DFT results

compound	case	method	remark	result
surface step Al(CH3CH(CH2)CH3)2(EtCp)(a) → Al(CH3CH(CH2)CH3)2(a) + EtCp(a) on Al/Ir-terminated IrAl (110)	-	r²SCAN+rVV10//rev-vdW-DF2	the same calculation in rev-vdW-DF2 missed its lab check; an adsorbate's ring lies on the surface, and has nearly left its metal; no saddle was found on the path	ΔE_max of the proposed path vs. adsorbed reactant 0.77 eV
reaction Al(CH3CH(CH2)CH3)(EtCp)* → Al(CH3CH(CH2)CH3)* + (EtCp)* on Al-terminated NiAl(100)	-	RPBE//rev-vdW-DF2	an adsorbate's ring lies on the surface, and has nearly left its metal; no saddle, as the path falls straight to the products	ΔE_max of the proposed path vs. adsorbed reactant 0.04 eV
reaction AlCl3* → AlCl2* + Cl* on Al-terminated Al3Ta(110) precovered with 8.6 CH3 per nm²	simulation cell of 1.4 nm² in the surface plane	rev-vdW-DF2	this method missed its lab check on clean surfaces' barriers; an adsorbed state may be short-lived; the layer has a lower arrangement that the search missed; no saddle was found on the path	ΔE_max of the proposed path vs. adsorbed reactant 1.77 eV
SiH3N(CH3)2* dissociation into SiH2N(CH3)2* and H* on the Si-terminated (112) surface of tetragonal MoSi2 with 19.4 preadsorbed Mo atoms per nm²	simulation cell of 1.24 nm² in the surface plane	rev-vdW-DF2	this method missed its lab check on clean surfaces' barriers; the surface itself rearranges; the layer rearranges into a lower form than its reference; an adsorbed state may be short-lived; it may split as it lands; the barrier may be far too high, as the top wasn't joined to the reactant; no saddle, as the path falls straight to the products; further bonds break past the saddle	ΔE_max of the proposed path vs. adsorbed reactant 0.44 eV
Co(CH2CHCH2)(CO)3_ad → Co(CH2CHCH2)(CO)2_ad + CO_ad on Cl-precovered CoSi2(111) (Si-term., 8.1 Cl_ad/nm²)	simulation cell of 1.49 nm² in the surface plane	rev-vdW-DF2	this method missed its lab check on clean surfaces' barriers; the surface itself rearranges; the layer rearranges into a higher form than its reference, and a lower one may exist; the barrier may be far too high, as the top wasn't joined to the reactant; no saddle, as the path falls straight to the products	ΔE_max of the proposed path vs. adsorbed reactant 0.53 eV
*BH2I → *BH2 + *I over Mo(111)	-	r²SCAN+rVV10//rev-vdW-DF2	the same calculation in rev-vdW-DF2 missed its lab check; no saddle was found on the path	ΔE_max of the proposed path vs. adsorbed reactant 0.04 eV
bond-breaking step Al(C2H5)2Cl* → Al(C2H5)Cl* + C2H5* on η2-CuAl(001) (b < c < a) terminated in Al/Cu	-	RPBE//rev-vdW-DF2	no saddle was found on the path	ΔE_max of the proposed path vs. adsorbed reactant 0.09 eV; highest energy on the proposed pathway, relative to the vapour-phase reactant -0.62 eV
the reaction Al(CH3)3* → Al(CH3)2* + CH3* on Al-terminated γ-TiAl(110) precovered with 3.7 CH3CH(CH3)O per nm²	1.37 nm² cell	r²SCAN+rVV10//rev-vdW-DF2	the same calculation in rev-vdW-DF2 missed its lab check on clean surfaces' barriers; an adsorbed state may be short-lived; it may split as it lands; the layer rearranges into a higher form than its reference, and a lower one may exist; the search may have missed a lower arrangement of the layer; the barrier may be far too high, as the top wasn't joined to the reactant; no saddle, as the path falls straight to the products; the slab's lower magnetic state isn't used	ΔE_max of the proposed path vs. adsorbed reactant 0.36 eV